initial complex formed between NiCl2 and CH3SH in the gas phase before protolytic cleavage to Ni(CH3S)Cl and HCl, on the triplet surface / ωB97X-D3(BJ) / interatomic distance R(Ni-Cl) for the bond cleaved during the reaction 2.13 Å / bond order (Mayer) of the Ni–Cl bond broken on going from reactants to products 0.98 / interatomic distance R(H-S) for the bond cleaved during the reaction 1.34 Å / bond order (Mayer) of the H–S bond broken on going from reactants to products 0.95 / d(Ni–S) for the bond formed by the reaction 2.33 Å / MBO(Ni–S) for the bond formed during the reaction 0.58
the transition state of the gas-phase protolysis NiCl2 + HI → NiClI + HCl, triplet path / ωB97X-D3(BJ) / bond-breaking Ni···Cl distance 2.24 Å / Mayer bond order (MBO) of the Ni–Cl bond being broken 0.69 / bond-breaking H···I distance 1.83 Å / Mayer bond order (MBO) of the H–I bond being broken 0.55 / distance between the Ni and I atoms of the bond being made 2.59 Å / Mayer bond index for the forming Ni-I bond 0.67
the reactant complex of the gas-phase ligand exchange NiCl2 + SiH(CH3)3 → NiHCl + SiCl(CH3)3, triplet / ωB97X-D3(BJ) / interatomic distance R(Ni-Cl) for the bond cleaved during the reaction 2.12 Å / bond order (Mayer) of the Ni–Cl bond broken on going from reactants to products 0.99 / interatomic distance R(Si-H) for the bond cleaved during the reaction 1.55 Å / bond order (Mayer) of the Si–H bond broken on going from reactants to products 0.60 / d(Ni–H) for the bond formed by the reaction 1.70 Å / MBO(Ni–H) for the bond formed during the reaction 0.35